Rh5Ga4Al (P4/mmm); r²SCAN; real part of the relative permittivity at 633 nm 4.1; Im(ε) at 633 nm 13
Li3Au5 (Cmmm); r²SCAN; real part of the relative permittivity at 633 nm -15; Im(ε) at 633 nm 9.0